Calculated properties

* AuGeSb [P213]: DFT-HSE06 (remark: doubtful: it includes the strain energy of another functional's geometry) ΔEf 0.02 eV/atom